First-principles data

CuFeNa2O4 (space group C2/m); r²SCAN+U; theoretical density 4.61 g/cm3
K2MnO2 (space group Immm); r²SCAN; theoretical density 3.38 g/cm3; crystal binding energy relative to isolated atoms 3.70 eV/atom
BiLaPd (space group F-43m); GGA-PBE; theoretical density 8.96 g/cm3; decomposition energy (negative if stable) -93 meV atom⁻¹; crystal binding energy relative to isolated atoms 4.48 eV/atom
Br9Sb2Tl3 (space group P321); GGA-PBE; theoretical density 4.72 g/cm3; decomposition energy (negative if stable) 10 meV atom⁻¹; crystal binding energy relative to isolated atoms 2.44 eV/atom
BLi2N2Na (space group I4/mmm); r²SCAN+rVV10; theoretical density 2.03 g/cm3; decomposition energy (negative if stable) 10 meV atom⁻¹; crystal binding energy relative to isolated atoms 4.27 eV/atom
YScPt2 (space group Pbcm); r²SCAN; theoretical density 10.71 g/cm3; decomposition energy (negative if stable) 25 meV atom⁻¹; crystal binding energy relative to isolated atoms 6.18 eV/atom; total density of states (TDOS) at EF 0.72 per eV per atom
CaMnN2 (space group I-42d); GGA-PBEsol; theoretical density 4.21 g/cm3; total density of states (TDOS) at EF 0.46 per eV per atom
GaMnPd (space group P63/mmc); r²SCAN+rVV10; theoretical density 8.68 g/cm3; decomposition energy (negative if stable) -26 meV atom⁻¹; crystal binding energy relative to isolated atoms 4.16 eV/atom; total density of states (TDOS) at EF 0.31 per eV per atom